Computed values

hexagonal CN2NbW2 in P-6m2, hexagonal, ε_biaxial = -2.4%, strain plane (0001) in the ordered-cell basis by r2SCAN -> density of states within about 0.4 eV of the Fermi level 0.256 states/eV per atom
monoclinic CoGeIrSi in P21, monoclinic, neutral Ge_Si center, supercell of 32 atoms by r2SCAN -> density of states within about 0.4 eV of the Fermi level 0.410 states/eV per atom
Pt4GeSi3 in Pm, neutral Si-on-Pt antisite (site 4 of 4), 32-atom cell by PBE -> density of states within about 0.4 eV of the Fermi level 0.300 states/eV per atom
trigonal GeSiSn2 in P3m1, trigonal, neutral V_Ge center (next to 3 Si and 1 Sn), supercell of 32 atoms by PBEsol -> density of states within about 0.4 eV of the Fermi level 0.239 states/eV per atom
TiMoN2 in C2/m, neutral N vacancy (next to 4 Mo and 2 Ti), 32-atom cell by r2SCAN -> density of states within about 0.4 eV of the Fermi level 0.395 states/eV per atom
orthorhombic AlAs6InSc3Y in Pmm2, orthorhombic, neutral V_As center (site 5 of 6), supercell of 24 atoms by PBEsol -> density of states within about 0.4 eV of the Fermi level 0.326 states/eV per atom
TaMoS4 in P-6m2, Re substituting for Ta, 1 in 4 by PBE+D3(BJ) -> density of states within about 0.4 eV of the Fermi level 0.177 states/eV per atom
cubic Al4Cu3Ni in Im-3m, cubic by LDA -> density of states within about 0.4 eV of the Fermi level 0.238 states/eV per atom
cubic Ag7Li in Fm-3m, cubic, Au_Ag center (next to 12 Ag), 1-in-28 replacement by r2SCAN -> density of states within about 0.4 eV of the Fermi level 0.273 states/eV per atom
WMoSi4 in Cmme, neutral N interstitial, 36-atom cell by optB88-vdW -> density of states within about 0.4 eV of the Fermi level 0.154 states/eV per atom
orthorhombic Ge2PbSi in Pmn21, orthorhombic by PBE -> density of states within about 0.4 eV of the Fermi level 0.134 states/eV per atom
NbS4W, P_S center (next to 1 Nb and 2 W) in a sheet, 12.5% P doping by GFN1-xTB (tight binding) -> density of states within about 0.4 eV of the Fermi level 0.716 states/eV per atom